Within PET-MAD, in a cluster expansion on structures that the potential relaxed and DFT didn't, Li2 O9 W2 Zn2 [P-3c1, #165] (pair: Li Zn) is found to have an ordering energy by a learned potential's cluster expansion of 5 meV per atom.